{"compound": "amorphous multicomponent oxide with In, Ga and Zn cations in a mole ratio of 4:1:1", "system": "O atom (bonded to 2 In, 1 Ga and 1 Zn; 2.90 Å from the defect) at interstitial H (charge +1; as a hydroxyl; nearest metals In at 2.5 Å, In at 2.6 Å, In at 2.6 Å, In at 2.7 Å and Ga at 2.8 Å)", "method": "DFT-r2SCAN", "remark": "such values missed their lab check; a learned potential made the glass", "¹⁷O C_Q [MHz]": -2.04, "electric-field-gradient (EFG) asymmetry η": 0.32}